First-principles data

Q: What does r2SCAN+D3(BJ) give for a sheet of MoSeTe in P6$_3$mc (2-layer-thick film) (remark: doubtful)?
A: The ionization energy is 4.3 eV.

Task: estimate the HISS result for the HgAsP (11$\bar{2}$0) surface in R3m (thickness t = 10.2 Å).
Answer: ionization energy 4.8 eV

Q: What does DFT-r2SCAN give for the (010) surface of B4P2AsSb in Cm (5.0 Å film) (remark: doubtful: the cell isn't fully relaxed)?
A: The ionization energy is 5.5 eV.

Task: estimate the HLE16 result for the (100) surface of Hf2N2Se in Immm (7.1 Å film).
Answer: ionization energy 5.1 eV

Q: What does r2SCAN+D3(BJ)-ATM+SOC give for the La$_2$GaN$_3$ (001) surface in C2/c (thickness t = 11.9 Å)?
A: The ionization energy is 4.0 eV.

Task: estimate the DFT-r2SCAN result for the K$_2$VBr$_6$ (001) surface in C2/m (thickness t = 11.8 Å).
Answer: ionization energy 6.2 eV

Task: estimate the DFT-HSE06 result for the Na$_2$AgAsS$_4$ (100) surface in I$\bar{4}$ (thickness t = 10.5 Å).
Answer: ionization energy 6.3 eV

Task: estimate the r2SCAN+rVV10 result for the Lu$_2$Zr$_2$O$_7$ (110) surface in C2/m (thickness t = 5.4 Å).
Answer: ionization energy 6.8 eV

Task: estimate the DFT-PBEsol result for the Cd$_3$ZnTe$_4$ (010) surface in Pmc2$_1$ (thickness t = 15.6 Å).
Answer: ionization energy 5.2 eV

Task: estimate the optB88-vdW result for the (010) surface of silicon disulfide (SiS$_2$) in Pna2$_1$ (thickness t = 11.6 Å).
Answer: ionization energy 6.9 eV

Task: estimate the DFT-HSE06 result for the CsO$_4$Br (001) surface in I4$_1$/amd (thickness t = 14.8 Å).
Answer: ionization energy 8.6 eV

Task: estimate the r2SCAN+D3(BJ) result for a sheet of scandium(III) selenide (Sc$_2$Se$_3$) in P$\bar{3}$m1 (3-layer-thick film).
Answer: ionization energy 6.6 eV

Q: What does DFT-r2SCAN give for the Bi$_{Se}$ defect (3-fold site) in a sheet of SbSe$_2$ (sublattice concentration 1/48) (remark: doubtful)?
A: The ionization energy is 5.1 eV.

Task: estimate the DFT (LDA) result for the Sr$_3$SiCl$_2$ (100) surface in Immm (thickness t = 12.2 Å).
Answer: ionization energy 2.8 eV

Q: What does DFT-r2SCAN give for the Te$_{Br}$ defect in a sheet of CaOBr (sublattice concentration 1/8) (remark: doubtful)?
A: The ionization energy is 6.3 eV.

Q: What does DFT-r2SCAN give for a sheet of Hf3TiSe8?
A: The ionization energy is 5.8 eV.

Q: What does HISS give for the VMoF$_6$ (10$\bar{1}$0) surface in R$\bar{3}$ (thickness t = 4.5 Å)?
A: The ionization energy is 8.1 eV.

Q: What does DFT-HSE06 give for the (100) surface of Cs2SnCl4Br2 in I4/mmm (7.5 Å film)?
A: The ionization energy is 7.7 eV.

Q: What does DFT-HSE06 give for the CdZn$_4$Se$_2$Te$_3$ (010) surface in Cm (thickness t = 8.5 Å)?
A: The ionization energy is 6.0 eV.

Q: What does SG4 give for the HgBiAs (11$\bar{2}$0) surface in R3m (thickness t = 6.0 Å)?
A: The ionization energy is 4.3 eV.

Q: What does HISS give for the InGa$_4$NAs$_4$ (11$\bar{2}$0) surface in R3m (thickness t = 7.8 Å)?
A: The ionization energy is 5.8 eV.

Task: estimate the DFT-PBEsol result for the CdZn$_2$Se$_2$Te (11$\bar{2}$0) surface in P3m1 (thickness t = 4.2 Å).
Answer: ionization energy 5.6 eV

Task: estimate the DFT-PBEsol result for the AlB$_2$P$_2$As (100) surface in C2 (thickness t = 15.4 Å).
Answer: ionization energy 4.9 eV

Q: What does r2SCAN+D4 give for the (001) surface of LiO2 in Pa-3 (9.6 Å film)?
A: The ionization energy is 5.1 eV.

Task: estimate the DFT (LDA) result for a sheet of LiTlCl4 in C2/m (2 layers).
Answer: ionization energy 8.0 eV

Task: estimate the DFT-HSE06 result for the KIrS$_2$ (11$\bar{2}$0) surface in P$\bar{3}$m1 (thickness t = 14.7 Å).
Answer: ionization energy 3.9 eV

Task: estimate the HSEsol result for the BeCd$_2$SeTe$_2$ (100) surface in Imm2 (thickness t = 8.4 Å).
Answer: ionization energy 5.7 eV

Q: What does DFT-HSE06 give for a sheet of SiBiTe3?
A: The ionization energy is 5.8 eV.

Task: estimate the DFT-r2SCAN result for the NaNpCO$_5$ (100) surface in Pmn2$_1$ (thickness t = 4.9 Å).
Answer: ionization energy 4.2 eV

Task: estimate the DFT (LDA) result for the (010) surface of Mg2Cd2S3Se in Cm (10.3 Å film).
Answer: ionization energy 6.1 eV

Task: estimate the TASK result for the (001) surface of barium chromate (BaCrO$_4$) in Cmcm (thickness t = 11.9 Å).
Answer: ionization energy 7.1 eV

Task: estimate the HISS result for the (001) surface of calcium metavanadate (CaV$_2$O$_6$) in C2/c (thickness t = 8.3 Å).
Answer: ionization energy 8.6 eV